First-principles data

amorphous SiO₂ with a free OH density of 1.4 nm⁻², etch step (*O)3Si(OH) + HF(g) + HF(g) → (*O)2SiF(OH) + *OH + HF(g) (HF breaking the Si-O back bond, with a second HF as the proton's relay), at the silicon atom originally bound to oxygen at 1.62, 1.64, 1.64 and 1.66 Å, with the 1.66 Å bond being cleaved, 1.45 nm² slab model
functional: r2SCAN+rVV10
remark: one patch of a glass that a learned potential made; one site of one small amorphous model; other bonds change too; the surface is metastable, as it has a lower form
Si-F distance at the transition state (a bond that the reaction forms): 1.91 Å
F-H distance at the transition state (a bond that the reaction forms): 1.17 Å
O-H distance at the transition state (a bond that the reaction forms): 1.19 Å
F-H distance at the transition state (a bond that the reaction breaks, shorter of two): 1.12 Å
F-H distance at the transition state (a bond that the reaction breaks, longer of two): 1.16 Å
scissile Si–O bond length in the transition structure: 1.89 Å